Calculated properties

r2SCAN+rVV10 predicts that tetragonal Pd4Se in P-421c has a density of states within about 0.2 eV of the Fermi level of 0.454 states/eV per atom.